Calculated properties

* HfSiO4 [I41/amd], Zn on Hf's site, charge -1, spin 1/2, about Cs symmetry, nucleus: O with 1 Si at 1.57 Å and 1 Hf at 2.09 Å, 2.54 Å from the atom with the most spin: HSE06 (remark: this charge is never the stable one) principal ¹⁷O hyperfine value (smallest in size) 3.69 MHz, principal ¹⁷O hyperfine value (middle in size) 3.94 MHz, principal ¹⁷O hyperfine value (largest in size) -46.8 MHz, core-polarization part of the isotropic ¹⁷O hyperfine coupling 14.1 MHz
* gas-phase protolysis MoHCp(CO)3 + N2H4 → MoH(NH2NH)(CO)3 + CpH: ωB97M-V//ωB97X-D3(BJ) Eckart tunneling factor at the highest transition state (100 °C) 1, Eckart tunneling factor at the highest transition state (200 °C) 1, Eckart tunneling factor at the highest transition state (300 °C) 1, Eckart tunneling factor at the highest transition state (400 °C) 1
* BN [F-43m], interstitial Cl, charge +1, no free-carrier scattering, 1e20 defects/cm³: r2SCAN + T-matrix and Boltzmann transport (remark: this method missed its lab check on dopants that give free carriers; the defect's scattering is probably a little low; may not be converged in the phonon mesh; rough, as a distortion around the defect is nearly unstable) lattice thermal conductivity at 300 K (with only the defect's force-constant change, as if it had no mass) 265 W/(m K)
* planar-constrained hexagonal h-AlN with 8.33% of the cations replaced by Mg and 8.33% by Zr, in-plane cell vectors of the wurtzite phase's (0001) plane scaled by +1% biaxial strain, one special quasi-random Al₄₀Mg₄Zr₄N₄₈ cell: PBEsol (remark: not checked against measurements) energy relative to the wurtzite film 222.3 meV per formula unit
* cleavage of the Si–C bond in Si(OSiH₃)₂(OH)-CH₃, a molecular model of low-k organosilicate glass, by aqueous HF + H₃O⁺, 1 M pre-complexed etchant, +3 explicit H2O, associative route: r2SCAN-D4/SMD//B3LYP-D4 (remark: this method missed its lab check; the change with temperature is unreliable) log10 of the Eyring rate per bond in s⁻¹ (80 °C, 1 mol/L of preassociated etchant) -11.3
* Ca on Ga's site with added H near the interface of Al2O3 on GaN(0001), depth 3.3 Å in the GaN, Ga-polar (0001) face against Al₂O₃, interface 1: TASK (remark: one site in one model; one charge is only metastable; involves a charge at which the stack's own anions bond to each other; its depth differs with its charge; the same calculation in HSE06 missed its lab check) transition level above valence band of GaN (+2/0) -0.34 eV
* thermal ALD, film: Mo₅Si₃, starting surface: Mo₅Si₃(110), Si-terminated, pulse sequence: MoF₅, SiHCl₃, H₂, doses: 10 Pa for 2 s then 100 Pa for 10 s then 100 Pa for 10 s, with 5 s purges: a mean-field microkinetic model on RPBE//rev-vdW-DF2 (worse than guessing on published processes) (remark: this model missed its lab check; growth from the precursor alone may be false; saturation is unsure, as dense layers rebuild the surface; no growth of Mo5Si3; that may be false, as this functional puts deposition too far uphill) net Mo growth per cycle (100 °C) 0.00 atoms/nm², net Si growth per cycle (100 °C) -0.0066 atoms/nm², net Mo growth per cycle (200 °C) 0.00 atoms/nm², net Si growth per cycle (200 °C) 0.00 atoms/nm², net Mo growth per cycle (300 °C) 0.00 atoms/nm², net Si growth per cycle (300 °C) -0.018 atoms/nm²
* monoclinic HfO2 [P21/c], S on O's site next to Y on Hf's site, charge -1, on the O site with 3 Hf at 2.04 to 2.14 Å: r2SCAN (remark: such values missed their lab check) initial-state O 1s binding-energy shift from the perfect crystal (one atom 3.9 Å from the defect's centre, the lower in value of 2 sorts there) -0.40 eV, initial-state O 1s binding-energy shift from the perfect crystal (one atom 3.9 Å from the defect's centre, the higher in value of 2 sorts there) -0.18 eV
* amorphous 2:1:1 indium-gallium-zinc oxide, O atom (bonded to 2 In and 1 Zn; 3.46 Å from the defect) at an O vacancy with one H 2.1 Å away (charge -1; as H on metal; the missing O was bonded to 2 In and 1 Ga; the metals nearest to the vacant site are Ga at 1.5 Å, In at 1.7 Å, In at 2.3 Å, Ga at 3.8 Å and In at 3.9 Å): r2SCAN (remark: such values missed their lab check; a learned potential made the glass; metals trap two of the electrons, and in HSE06 such forms are almost never as stable as charge +1; the sign means little, as η is near 1) quadrupole coupling C_Q of ¹⁷O -3.86 MHz, field-gradient asymmetry η 0.92
* gas-phase ion-pair formation e⁻ + Mg(OH)(acac) → Mg(OH)⁺ + acac⁻ + e⁻, acac: acetylacetonato: PBE0-D3(BJ)//ωB97X-D3(BJ) (remark: not checked against measurements) thermochemical threshold energy at 0 K 9.86 eV
* α-Al₂O₃, N interstitial, spin-polarized, total moment 1 μB at charge state 0 and 0 μB at charge state -1, not the lowest-energy structure but a metastable one at charge state -1: DD-r2SCAN (remark: such values missed their lab check) emission width at 0 K (electron capture at charge 0) 0.85 eV, emission width at 0 K (hole capture at charge -1) 0.83 eV
* amorphous Y2O3, one H2 molecule, at one cell's bottleneck, in a ring of 3 Y and 3 O atoms, centred 1.68 Å from the nearest atom of the undisturbed glass, closest contact H to O 1.62 Å: r2SCAN on r2SCAN+rVV10 geometries (remark: not checked against measurements; a learned potential made the glass; bonds of the glass change; for the intact gas, which may also react with the glass; counted from a lower form of the glass; a lower path may be missing) barrier to permeation (highest point of the easiest path through the glass, relative to the free gas) 1.95 eV, barrier to diffusion (highest point of the easiest path through the glass, relative to the lowest site) 1.82 eV
* zinc-blende CdTe [F-43m], interstitial Te, net spin 0 μB at charge +2 and 1 μB at charge +1: HISS (remark: the same atoms are lower as another defect) mass-weighted displacement ΔQ between the charge states (+2/+1) 18.48 amu^½ Å, largest displacement of an atom between the charge states (+2/+1) 1.10 Å
* polar o-ZrO₂ with 6.25% of the cations replaced by La and 1.56% of the O sites left vacant as compensation, Zr₃₀La₂O₆₃ SQS supercell, one configuration, matched to the polar phase's (001) plane at -3% biaxial strain, own lowest-energy orientation: r2SCAN+rVV10 mean Bader charge of La 2.13 e, mean Bader charge of Zr 2.68 e, mean Bader charge of O -1.34 e
* clean W(110) surface, surface W atom (bonded to 10 W, and to O of the adsorbate; 0.1 Å above the adsorbate-free surface's top heavy atom) beside the adsorbed product of the step AlMe2(OiPr) → AlMe(OiPr)* + Me*, coverage 0.88 × 10¹⁴ cm⁻²: r2SCAN+rVV10 (remark: the product may have lower forms) shortest bond length W-W 2.68 Å, longest bond length W-W 3.25 Å, bond length W-O (to the adsorbate) 2.11 Å
* gallium vacancy near the interface of HfO₂ with the (0001) surface of GaN, 4.2 Å inside GaN from its N-polar (000-1) interface with HfO₂ (interface 2), bonded to 4 N: HSE06 (remark: one site in one model; a metastable level; the defect moves or rebonds away from this site; this method missed its lab check; includes rebonding) vertical level above valence band of GaN (charge +1 to 0) 3.19 eV, relaxation energy after the vertical transition (charge +1 to 0) 2.19 eV, vertical level above valence band of GaN (charge 0 to +1) 0.34 eV, relaxation energy after the vertical transition (charge 0 to +1) 0.66 eV, mass-weighted displacement ΔQ between the charge states (+1/0) 13.5 amu^½ Å